Calculated properties

Formula  Space group  System  Functional  Remark  Result
Han purple (BaCuSi$_{2}$O$_{6}$)  I4/mmm  -  hybrid DFT (HSE06)  -  optical permittivity ε$_{opt}$ 2.85; n 1.69; Δn 0.086; sub-bandgap reflectance 0.066; electronic dipole polarizability 12.7 Å³ per formula unit
CaY$_{2}$O$_{4}$  Fd-3m  -  DFT (r2SCAN)  -  1D u$_{rms}$(Ca) at 298 K 0.079 Å; 1D u$_{rms}$(Y) at 298 K 0.070 Å; 1D u$_{rms}$(O) at 298 K 0.080 Å
Ba$_{2}$Bi$_{2}$O$_{2}$Se$_{3}$  C2/m  T/K = 600  r2SCAN+rVV10  -  median mean free path of heat-carrying phonons 5.9 nm; v$_{median}$ of heat-carrying phonons 1.6 km s⁻¹; median lifetime of heat-carrying phonons 3.8 ps
LaBO$_{3}$  Pnma  T/K = 600  DFT (r2SCAN)  -  lattice thermal conductivity κ$_{L}$ in the a direction 2.2 W/m-K; lattice contribution to the b-axis thermal conductivity 2.2 W/m-K; c-axis lattice thermal conductivity 2.3 W/m-K
YbAl$_{2}$Si$_{2}$  P-3m1  -  PBEsol+SOC  -  high-energy cut-off of the phonon spectrum 48 meV
Cu$_{2}$ZnSnS$_{4}$  I-42m  positive charge carriers (holes)  r2SCAN+SOC  The undoped crystal's own electrons and holes change the coefficient by 10 μV/K or more up to 10¹⁹ per cm³ at 600 K and up to 10²⁰ at 900 K, and the second set's often at heavier doping and lower temperature too. Those values, of which some even have their sign reversed, hang on the gap, and on giving electrons and holes the same relaxation time. r2SCAN usually makes a gap too narrow. HSE06 gives these bands a gap of 1.16 eV  S at carrier concentration 1e+18 cm⁻³ and T = 600 K -47 uV/K; S at carrier concentration 1e+19 cm⁻³ and T = 600 K 426 uV/K; S at carrier concentration 1e+20 cm⁻³ and T = 600 K 288 uV/K; S at carrier concentration 1e+21 cm⁻³ and T = 600 K 130 uV/K
KCaBe$_{2}$(BO$_{3}$)$_{2}$F  P-31c  -  DFT (r2SCAN)  -  closest B–O contact distance 1.38 Å; closest Be–O contact distance 1.60 Å; closest Be–F contact distance 1.70 Å; closest Ca–O contact distance 2.38 Å; closest K–F contact distance 2.72 Å
C$_{3}$H$_{8}$ON$_{2}$  Fdd2  -  r2SCAN+rVV10  -  formation energy per atom -0.35 eV atom⁻¹
CaPtSi3  I4mm  -  r2SCAN+SOC  The undoped crystal's own electrons and holes change the coefficient by 10 μV/K or more up to 10²¹ per cm³ at 300 K, up to 10²¹ at 600 K and up to 10²¹ at 900 K, and the second set's often at heavier doping and lower temperature too. Those values, of which some even have their sign reversed, hang on the overlap, and on giving electrons and holes the same relaxation time  S$_{undoped}$(300 K) with DOS scattering -4 uV/K; S$_{undoped}$(600 K) with DOS scattering -5 uV/K; S$_{undoped}$(900 K) with DOS scattering -7 uV/K
RbCO$_{2}$N$_{5}$  Cc  positive charge carriers (holes)  r2SCAN+SOC  The holes are so heavy that they may hop rather than move in bands, which the calculation assumes  S at carrier concentration 1e+18 cm⁻³ and T = 300 K 826 uV/K; S at carrier concentration 1e+19 cm⁻³ and T = 300 K 628 uV/K; S at carrier concentration 1e+20 cm⁻³ and T = 300 K 429 uV/K; S at carrier concentration 1e+21 cm⁻³ and T = 300 K 229 uV/K
NdTeCl  P4/nmm  -  hybrid DFT (HSE06)  -  undoped a-axis Seebeck coefficient at 600 K 23 uV/K; undoped a-axis Seebeck coefficient at 900 K -23 uV/K; c-axis Seebeck coefficient α$_{c}$ (undoped, T = 600 K) -585 uV/K; c-axis Seebeck coefficient α$_{c}$ (undoped, T = 900 K) -419 uV/K
FeTeS  Pmn21  at 600 K  DFT (r2SCAN)  -  frequency ω at which the normalized cumulative κ$_{L}$ reaches 50% 80 cm⁻¹; frequency ω at which the normalized cumulative κ$_{L}$ reaches 90% 162 cm⁻¹